Q: What does r2SCAN give for Hf4NiZn [P4/mcc]?
A: The quadrupole coupling size (Ni) is 3.53 MHz, the highest NQR line (Ni) is 1.76 MHz, the field gradient Vzz (Zn) is 4.92 ×10²¹ V/m², the field gradient's asymmetry (Zn) is 0.00, the quadrupole coupling size (Zn) is 14.5 MHz and the highest NQR line (Zn) is 4.35 MHz.

Task: estimate the r2SCAN result for ScRu6Ga5 [Cmmm].
Answer: magnetisation 0.11 T and spin polarisation at Fermi level -26 %

Q: What does r2SCAN give for La5Sn3 [P6_3/mcm]?
A: The electrons per atom (filled shells, Sn 5p) is 3.0 and the band centre from the Fermi level (filled shells, Sn 5p) is -1.52 eV.

Q: What does r2SCAN give for La2Ir4InSb3 [P-4m2]?
A: The theoretical band gap is 0.00 eV.